formula, case, theory, remark, result
Cl on O's site in amorphous In-Ga-Zn oxide (In:Ga:Zn = 3:2:1), "at an O site originally bonded to Ga at 1.88 Å, Ga at 1.89 Å, In at 2.25 Å, In at 2.29 Å", HSE06 (relaxed in HSE06), a learned potential made the glass; not checked against measurements; one site in one model; one of its charges may have a lower form; includes a lasting rearrangement of the glass, transition level below conduction band (+1/-1) -0.58 eV
O-site N dopant in a-InGaZnO4, "at an O site originally bonded to Ga at 1.88 Å, Ga at 1.96 Å, Zn at 2.08 Å, In at 2.28 Å", HISS, "a learned potential made the glass; not checked against measurements, and a related check on crystals missed; a single hole may be bound too weakly; one site in one model; includes a lasting rearrangement of the glass", transition level below conduction band (+1/0) 0.81 eV; transition level above valence band (+1/0) 2.75 eV